- H loss from SiHCl3* to give SiCl3* and H* on the Si-terminated (110) facet of Mo3Si already carrying 8.9 C adatoms per nm², periodic surface cell of 1.35 square nanometres: r2SCAN+rVV10//rev-vdW-DF2 (remark: not checked against measurements; the surface itself rearranges; an adsorbed state may be short-lived; may include a further rebuilding of the surface) surface reaction energy ΔE, each adsorbate in its own cell -1.09 eV